With HSE06, we obtain for a hafnium substitutional on aluminum complexed with a gallium substitutional on aluminum in θ-Al₂O₃ (space group C2/m) (charge 0, spin 1/2, on the Al site with 4 O at a mean 1.77 Å and the Al site with 6 O at a mean 1.93 Å, about C1 symmetry, nucleus: Al with 6 O at 1.79 to 2.01 Å, 3.06 Å from the atom with the most spin) (remark: this charge is never the stable one) an e²qQ/h of ²⁷Al of -6.93 MHz, a quadrupole asymmetry parameter of 0.34, a N↑ − N↓ in the atom's Voronoi cell of 0.011 electrons, a s-orbital spin population in the atom's PAW sphere of 0.007 electrons, a PAW-sphere p spin population of the atom of 0.004 electrons and a d-projected spin magnetization within the atom's PAW sphere of 0.002 electrons.
With HSE06, we obtain for a zirconium substitutional on aluminum complexed with a germanium substitutional on aluminum in 2H-AlN (charge +1, spin 1/2, about Cs symmetry, nucleus: Al with 4 N at 1.87 to 1.93 Å, 3.0 Å from the atom with the most spin) (remark: this charge is never the stable one) an e²qQ/h of ²⁷Al of -3.54 MHz, a quadrupole asymmetry parameter of 0.42, a N↑ − N↓ in the atom's Voronoi cell of 0.010 electrons, a s-orbital spin population in the atom's PAW sphere of 0.002 electrons and a d-projected spin magnetization within the atom's PAW sphere of 0.004 electrons.